{"compound": "AlGa₄P₄Sb", "space_group": "Cm, No. 8", "method": "GFN1-xTB (tight binding)", "cell volume per atom [Å³/atom]": 23.2}